DFT results

We ran r2SCAN on CsKPdH2 (I4mm) and found that its ΔE_f is -0.3 eV/atom.
We ran SevenNet-0+D3(BJ) (machine-learned potential) on GeLu2MgO6 (R3) and found that its lowest q = 0 optical phonon frequency ν_opt (minus sign if imaginary) is 117.5 1/cm.